compound; space group; method; G_Hill [GPa]; Hill-averaged Young's modulus [GPa]
orthorhombic Ga1 In2 N3; Cmc21; GGA-PBE; 64.39; 166.6